Computed values

crystal; symmetry; system; theory; remark; result
Fe5CoGe6; P2/m; Si substituting for Ge (next to 2 Co and 4 Fe), 1 in 12; DFT-r2SCAN; doubtful; "a-axis length 5.008 Å; b-axis length 4.015 Å; cell length c 8.451 Å; average of the 6 shortest interatomic distances from the doping site 2.426 Å; relative change in mean atomic volume -1.058 %"
Ti2Nb2In; C2/m; -; PET-OMAD-S (machine-learned potential); -; "VRH shear modulus G 35.65 GPa; VRH Young's modulus 96.96 GPa; Poisson's ratio (Voigt–Reuss–Hill average) 0.360; speed of sound (longitudinal, polycrystalline) 4.699 km s⁻¹; polycrystalline shear wave velocity 2.199 km s⁻¹; Debye temperature ΘD from the average sound velocity 282.0 K"
Ru4VHf5; P4/mmm, #123; -; DFT-PBEsol; "not the ground state; doubtful"; density of states within about 0.2 eV of the Fermi energy 0.609 states/eV per atom
Zr5VRu4; P4/mmm; (110) surface, 4.6 Å film; DFT-r2SCAN; "not the ground state; doubtful"; density of states within about 0.2 eV of the Fermi energy 0.815 states/eV per atom